DFT results

one-shot HSE06 on r2SCAN+rVV10 orbitals and geometries predicts that a polar o-phase (Pca21) ZrO<sub>2</sub> (001) film with 6 layers of metal ions and vacuum on both sides (P ∥ c, Cl⁻(ads) on the P+ face and H⁺(ads) on the P− face, 1 of each per 27 Å² cell) (remark: not checked against measurements; sensitive to the arrangement of H; the k-mesh can miss a band edge) has an ionisation potential at the positive polar surface of 7.55 eV, an E<sub>vac</sub> − E<sub>VBM</sub> at the negative polar surface of 7.24 eV, an E<sub>ea</sub> (positively polarised face) of 3.02 eV, an EA of the negatively polarized surface of 2.70 eV and a computed E<sub>g</sub> (counting any surface states) of 4.53 eV.